DFT results

Rh, (111) film, about 11 Å thick, with Pt for the outermost Rh by DFT (LDA) → work function 5.96 eV
CNb (space group F-43m, no. 216), neutral interstitial hydrogen atom (H_i), cell size N_atoms = 32 by DFT (LDA) → electronic DOS in a window of about ±0.4 eV centered on the Fermi energy 0.477 states/eV per atom
MoO3 (space group P4/nmm, no. 129) by DFT-PBEsol → maximum zone-centre vibrational frequency of the computational cell 980.0 cm⁻¹
MgCdO2 (space group P3m1) by DFT (r2SCAN) → computed electronic band gap 1.24 eV
PdPtSTe (space group R3m) by r2SCAN+D3(BJ) → a 3.799 Å, c-axis length 18.99 Å
Ta3Ge2Si4 (space group C222) by PET-OMat-S (machine-learned potential) → bulk modulus 170 GPa
P4Ta(101) surface (space group P4/mmm, no. 123), 8.1 Å thick film by DFT-PBE → work function 4.61 eV
ordered Sn0.5Ge0.5S2 (space group P2/m, no. 10), 2D slab, 2-layer-thick film by PBE0@PBE → computed minimum direct band gap 2.573 eV
monoclinic LiO2Y, neutral oxygen vacancy (V_O) (4-fold site), relative to the pure elements, supercell of 32 atoms by MACE-MPA-0 (machine-learned potential) → E_form 6.47 eV
Ga4Se3S (space group Cm) by PET-OMat-S+D3(BJ) (machine-learned potential) → V/N 23.7 Å^3/atom
ZrTiNO (space group R3m), neutral Ti vacancy, 28-atom cell, from the pure elements by SevenNet-0 (machine-learned potential) → E_form 0.65 eV
Si4VW (space group Cmmm, no. 65) by LDA (VWN) → electronic DOS in a window of about ±0.2 eV centered on the Fermi energy 0.331 states/eV per atom
cubic BaF2(111) surface, 10.8 Å thick film by DFT-PBE → mean nearest-neighbour distance 2.682 Å, vertical distance between the film's topmost and bottommost nuclei 8.845 Å, minimum distance between any two atoms 2.677 Å
As2CuY (space group P4/nmm, no. 129) by vdW-DF → electronic DOS in a window of about ±0.2 eV centered on the Fermi energy 0.236 states/eV per atom
VWN2 (space group Imm2) by DFT-PBE → V/N 9.5 Å^3/atom
IScSe2Sn(100) surface (space group I-4m2, no. 119), 9.0 Å thick film by DFT-PBE → surface energy 0.15 J/m2
BaSrCu4O4 (space group I-4m2) by DFT-PBEsol → formation energy per atom -1.39 eV atom⁻¹
ordered Zr0.5Ti0.5Li (space group Imma, no. 74) by PW91 → bulk modulus 33 GPa
BaTl2(10-11) surface (space group P63/mmc, no. 194), 8.0 Å thick film by vdW-DF-C09 → work function 2.83 eV
ordered NaTa0.5Nb0.5O3 (space group R3, no. 146) by DFT-PBEsol → bulk modulus 126 GPa
AlNO4 (space group P21), (001) surface, 7.9 Å film by PBE+D3 → conduction band minimum below the vacuum level 6.63 eV
As2In6P3Sb(10-10) surface (space group P31m, no. 157), 12.8 Å thick film by DFT-PBEsol → ionization energy 4.96 eV
ordered Sc0.6In0.4N (space group I4/mmm, no. 139) by DFT-PBEsol (remark: without LO-TO splitting) → highest optical phonon frequency at Γ 622 cm⁻¹
CoNiSnSi (space group P4mm), (110) surface, 6.8 Å film by DFT-PBEsol (remark: doubtful: it includes the strain energy of another functional's geometry) → surface energy 0.93 J/m2
InSe (space group R3m, no. 160), 2D slab, 3-layer-thick film by PBE+D3(BJ) → ionization energy 5.48 eV
AlCs2H6Na (space group Fm-3m, no. 225) by DFT-PBEsol → formation energy per atom -0.29 eV atom⁻¹
Al5Fe2Ni3(010) surface (space group C2/m, no. 12), 4.0 Å thick film by DFT-PBEsol (remark: doubtful) → work function 4.72 eV
S4SnTa (space group P2/m, no. 10) by r2SCAN+D3(BJ)-ATM → computed electronic band gap 0.00 eV
Cd2ZnS2Se (space group P3m1), In substituting for Zn, 1 in 4 by PET-OMat-S (machine-learned potential) → substitutional energy 0.65 eV
N5Sc3Y2(100) surface (space group C2/m, no. 12), 14.2 Å thick film by DFT-PBEsol → mean nearest-neighbour distance 2.182 Å, vertical distance between the film's topmost and bottommost nuclei 12.92 Å, minimum distance between any two atoms 1.988 Å
InS (space group P63/mmc, no. 194), tin substituting for indium (Sn_In), 1 out of 16 by DFT (LDA) (remark: doubtful: it includes the strain energy of another functional's geometry) → substitutional energy 1.36 eV
C4Cs4CuRh(11-20) surface (space group P-3m1, no. 164), 5.6 Å thick film by DFT (LDA) → ionization energy 1.05 eV